Simulation summary

We ran LDA on the yttrium scandium indium nitride YScInN3 in Pmmm (remark: doubtful: it includes the strain energy of another functional's geometry) and found that its energy of mixing ΔE_mix (reference states: Sc2InN3 and Y2InN3, both in space group Pmmm) is 21.59 meV per atom.